Calculated properties

We ran LDA on SnZnSc₂N₄ (Pm, No. 6) and found that its calculated maximum bandgap in the neighbourhood of the Fermi energy is 0.848 eV and its calculated HOMO-LUMO energy gap ΔEHL is 0.848 eV.
We ran r2SCAN on a neutral Al interstitial (Alᵢ) in AlMnTlF₆ (P312, No. 149) (27-atom supercell) (remark: doubtful) and found that its calculated maximum bandgap in the neighbourhood of the Fermi energy is 1.212 eV.
We ran TM on the (100) surface of Sc5SbSe5 (C2/m) (17.3 Å film) and found that its vacuum work function is 3.75 eV.
We ran LDA on a neutral Ti vacancy (12-fold site) in Ti5Co (P63/mmc) (36-atom cell, Ti-rich) (remark: doubtful: it includes the strain energy of another functional's geometry) and found that its formation enthalpy is 2.30 eV.